Simulation summary

When W5N6 (11-22) (P6_3/mcm) is calculated with r2SCAN+rVV10, the electron work function is 4.5 eV.
When AlCdAgTe3 (Cm) is calculated with r2SCAN+rVV10, the V/N is 32 Å³/atom.